{"compound": "BaGa₂O₄", "space_group": "Ama2", "system": "temperature: 300", "method": "r²SCAN", "r2SCAN-BTE phonon thermal conductivity at 300 K, maximised over all directions [W m-1 K-1]": 1.35, "lattice thermal conductivity along the least conductive direction at 300 K (BTE, r2SCAN) [W m-1 K-1]": 1.02, "r2SCAN Boltzmann-transport lattice thermal conductivity anisotropy (highest/lowest direction) at 300 K": 1.33, "isotope-pure κ_ph at T = 300 K, averaged over directions (BTE, r2SCAN) [W m-1 K-1]": 1.21, "mean phonon Γ/ω (r2SCAN, 300 K) [%]": 6.4, "relative coherence contribution to the lattice thermal conductivity at 300 K (r2SCAN) [%]": 36}
{"compound": "AgInGeSe₄", "space_group": "I-4", "method": "HSE", "theoretical bandgap energy [eV]": 1.88, "expt.": "AgInGeSe4 (tetragonal): band gap 1.58 eV"}
{"compound": "LiPdCuH₂", "space_group": "P3m1", "method": "r²SCAN", "average volume per atom [Å3/atom]": 9.1}
{"compound": "HfGeSe", "space_group": "P4/nmm", "method": "GGA-PBEsol", "square-wire resistivity ρ (w = 8 nm, T = 300 K) [μΩ·cm]": 53.6}